At the HSE06 on r²SCAN+rVV10 geometries level, an isolated slab with 3 metal-atom layers built from bulk ferroelectric Pca21 HfO2 in the (111) orientation (polar axis along c, 4 H2O adsorbed on each surface and 1 H⁺ transferred from the positive to the negative surface per 45 Å² cell) (remark: not checked against measurements; the lowest empty level may be a vacuum state; some molecules are loosely bound and turn easily; sensitive to the arrangement of H; the k-mesh can miss a band edge) shows a P+ surface electron affinity of 1.52 eV, an EA (negative polar face) of 0.59 eV and a calculated E_gap (counting any surface states) of 5.43 eV. At the one-shot HSE06 on r²SCAN+rVV10 orbitals and geometries level, a free-standing (100) slab of monoclinic (P21/c) ZrO2 with 3 cation layers (uncovered surfaces) (remark: not checked against measurements; the k-mesh can miss a band edge) shows a bulk-referenced EA on the higher-vacuum-level side of the slab of 3.35 eV and an electron affinity χ of the lower-E_vac face, referenced to the bulk conduction band minimum of 2.17 eV. At the r²SCAN+rVV10 level, a free-standing (010) slab of monoclinic (P21/c) Hf0.5Zr0.5O2 with 6 cation layers (alternating planes of hafnium and zirconium, lateral lattice allowed to relax, areas as originally cut, pristine surfaces) (remark: not checked against measurements; the k-mesh can miss a band edge) shows a bulk-referenced EA on the higher-vacuum-level side of the slab of 3.89 eV and an electron affinity χ of the lower-E_vac face, referenced to the bulk conduction band minimum of 3.86 eV.